Q: What does r²SCAN give for an O vacancy with added H and F near the interface of orthorhombic Hf0.5Zr0.5O2(100) on amorphous SiO2 (0.7 Å into the orthorhombic Hf0.5Zr0.5O2 from interface 1) (remark: one site in one model; shallow levels aren't counted; its depth differs with its charge)?
A: The q_stable at EF = E_VBM of orthorhombic Hf0.5Zr0.5O2 is 2 e and the lowest-formation-energy charge state at the CBM of orthorhombic Hf0.5Zr0.5O2 is -2 e.

Q: What does r²SCAN give for a single oxygen vacancy near the interface between (100)-oriented orthorhombic Hf0.5Zr0.5O2 and the amorphous Al2O3 beneath it (3.3 Å into the orthorhombic Hf0.5Zr0.5O2 from interface 1, at a site bonded to 1 Hf + 2 Zr) (remark: one site in one model; shallow levels aren't counted)?
A: The q_stable at EF = E_VBM of orthorhombic Hf0.5Zr0.5O2 is 2 e and the lowest-formation-energy charge state at the CBM of orthorhombic Hf0.5Zr0.5O2 is -2 e.